Simulation summary

## Y4ScAlO9 (space group P21/c)
r²SCAN results
E_form: -3.7 eV atom⁻¹

## Bi2IBr5 (space group P1)
rVV10 results
E_form: -1.0 eV atom⁻¹

## BaNbP2O8 (space group P-3m1)
r²SCAN results
E_form: -2.8 eV atom⁻¹

## InRhCu₁₀ (space group #8)
PBEsol results
E_form: 0.0 eV atom⁻¹

## TiCu₂ (space group #63)
SCAN+rVV10 results
remark: doubtful: it includes the strain energy of another functional's geometry
E_form: -0.2 eV atom⁻¹

## Mn₂ZnGa (space group #225)
PET-OMat-S (machine-learned potential) results
E_form: -0.1 eV atom⁻¹

## Ti₅Mo (space group #65)
PET-OMat-S (machine-learned potential) results
E_form: 0.0 eV atom⁻¹

## Al4P2AsSb (space group P3m1)
r²SCAN+rVV10 results
E_form: -0.5 eV atom⁻¹

## BaAlAsPO₈ (space group #156)
r²SCAN results
E_form: -2.4 eV atom⁻¹

## KNaTa2O6 (space group P4/mmm)
PBEsol results
remark: doubtful: two programs disagree under PBEsol
E_form: -2.7 eV atom⁻¹

## FeCo2Ni5 (space group Cmmm)
LDA results
remark: doubtful: it includes the strain energy of another functional's geometry
E_form: 0.0 eV atom⁻¹

## LaNiGa (space group #194)
r²SCAN results
E_form: -0.5 eV atom⁻¹

## Rh₂AuIn (space group #123)
LAK results
remark: doubtful: it includes the strain energy of another functional's geometry
E_form: -0.1 eV atom⁻¹

## Ag₆Cu₃Al₂In (space group #12)
r²SCAN results
E_form: 0.0 eV atom⁻¹

## Ti₄CdAg (space group #59)
HSE06 results
remark: doubtful: it includes the strain energy of another functional's geometry
E_form: 0.0 eV atom⁻¹

## MgScGa (space group #194)
HSE06 results
remark: doubtful: it includes the strain energy of another functional's geometry
E_form: -0.5 eV atom⁻¹

## YAu₄ (space group #12)
PET-OMAD-S (machine-learned potential) results
E_form: -0.6 eV atom⁻¹

## LaAuAs (space group P3m1)
MS-PBEl results
remark: doubtful: it includes the strain energy of another functional's geometry
E_form: -1.1 eV atom⁻¹

## Sc2Zn2Al (space group P4/mbm)
SG4 results
remark: doubtful: it includes the strain energy of another functional's geometry
E_form: -0.4 eV atom⁻¹

## dilanthanum trisulfide (La₂S₃) (space group #12)
PBEsol results
E_form: -2.1 eV atom⁻¹
expt.: La2S3 (phase not stated): formation enthalpy -306.8 kcal/mol (298 K)

## BaAgBiSe₃ (space group #11)
r²SCAN results
E_form: -1.0 eV atom⁻¹

## MgAuO₂ (space group #65)
MS0 results
E_form: -1.5 eV atom⁻¹

## La₆IrCo (space group #148)
PET-OMat-S (machine-learned potential) results
E_form: -0.2 eV atom⁻¹

## LaRhSi₂ (space group #11)
LDA results
remark: doubtful: it includes the strain energy of another functional's geometry
E_form: -1.0 eV atom⁻¹

## Ca3Cu7Mg2 (space group R-3m)
r²SCAN results
E_form: -0.1 eV atom⁻¹

## ordered Ga₂SiTe₀.₅Se₀.₅ (space group #82)
HSE06 results
E_form: -0.3 eV atom⁻¹

## Co₃Zn (space group #187)
LDA results
remark: doubtful: it includes the strain energy of another functional's geometry
E_form: 0.0 eV atom⁻¹

## Pd₃NiSi₂Ge₂ (space group #6)
PET-OMat-S (machine-learned potential) results
E_form: -0.4 eV atom⁻¹

## Rb₂CuCl₂Br₂ (space group #64)
PET-OMat-S (machine-learned potential) results
E_form: -1.4 eV atom⁻¹

## SrMgBiI (space group #166)
rVV10 results
E_form: -1.1 eV atom⁻¹

## Nb₂PdSi₂ (space group #127)
HSE06 results
remark: doubtful: it includes the strain energy of another functional's geometry
E_form: -0.7 eV atom⁻¹

## Ge₂O₃ (space group #148)
mBEEF results
remark: doubtful: it includes the strain energy of another functional's geometry
E_form: -1.6 eV atom⁻¹